Calculated properties

compound  space group  case  theory  remark  result
3C-SiC (F-43m) with B on 1.56% of the Si sites (7.6×10²⁰ cm⁻³)  -  periodic array of neutral dopants, at the undoped r2SCAN lattice  r2SCAN meta-GGA  not checked against measurements  mean linear lattice strain if the cell were freed -0.156 %; linear lattice strain per dopant density -2.07 Å³; computed change in the band gap from the dopants' lattice strain alone -0.003 eV
a-Ta2O5 (4.7 OH/nm²)  -  Hf atom (in C6H16HfN2; bonded to 2 N, and to 3 O of the surface) of the adsorbed product of the step O-H* + O-Hf(NEtMe)3* → (O)2Hf(NEtMe)2* + HNEtMe (earlier: Hf(NEtMe)4 binds at O-H and loses NEtMe as HNEtMe), coverage 0.79 per nm²  r²SCAN+rVV10  one small patch, and a learned potential made the glass; the surface is metastable, as it has a lower form; the product may have lower forms  shortest bond length Hf-N 2.01 Å; longest bond length Hf-N 2.02 Å; shortest bond length Hf-O (to the surface) 2.05 Å; longest bond length Hf-O (to the surface) 2.14 Å; height above the adsorbate-free surface's top heavy atom 0.2 Å
single O2 molecule in an interstitial position in amorphous 1:1 Ga-Zn oxide  -  at a site beside a void where it rests at charge 0 as a triplet O2 molecule, with O bonded to Zn at 2.33 Å, and O bonded to no metal  r2SCAN meta-GGA  a learned potential made the glass; not checked against measurements, and a related check on crystals missed; one site in one model  transition level below conduction band (0/-1) 0.99 eV
molybdenum disilicide (MoSi2)  I4/mmm, no. 139  Cd_i migration  optB86b-vdW on r²SCAN geometries  not checked against measurements; a lower, disordered structure isn't counted  migration barrier (within the (001) plane) 1.06 eV; upper bound on the migration barrier (in all three dimensions) 3.21 eV
hydroxyl-terminated α-Al2O3(0001) (15.3 μ-OH/nm²)  -  band of the antisymmetric Al-O stretch of OH bonded to two Al (mixed with the bend of OH bonded to two Al; one mode per cell) at the reacting site before the step O-H* + (O)2HfCl2* → (O)3HfCl* + HCl (earlier: HfCl4 binds at O-H and loses Cl as HCl, then the grafted group loses Cl as HCl to another O-H), 1.4 nm² cell  r²SCAN+rVV10  less sure, as it couples to atoms that were held  share of the named motion in the band 30 %
cubic dysprosia  -  Pt substituting for Dy, 24d Wyckoff site with 6 oxygen neighbors, average site–O distance 2.28 Å  DD-RSH-CAM  spin-orbit coupling matters here, and is left out; less sure for a partly filled d or f shell; the carriers may be the host's own; a charge may not be stable; the host's gap may be too wide  transition level above valence band (+3/+2) 0.99 eV; transition level below conduction band (+3/+2) 5.74 eV
vapor-phase conversion of TiI4 and GeH3 into TiI3 and GeH3I by an abstraction mechanism  -  -  CCSD(T)//ωB97X-D3(BJ)  the same calculation in ωB97M-V missed its lab check on transition metals' reaction enthalpies  reaction enthalpy at 298 K -36.4 kJ/mol
gaseous CoOI  -  name: iodooxocobalt  G0W0@ωB97X-D3(BJ)//ωB97X-D3(BJ)  not checked against measurements  binding energy of occupied level 13 (counted from the highest, with levels of like energy grouped) 16.1 eV; binding energy of occupied level 14 (counted from the highest, with levels of like energy grouped) 21.1 eV; binding energy of occupied level 15 (counted from the highest, with levels of like energy grouped) 21.2 eV; binding energy of occupied level 16 (counted from the highest, with levels of like energy grouped) 27.7 eV; binding energy of occupied level 17 (counted from the highest, with levels of like energy grouped) 30.1 eV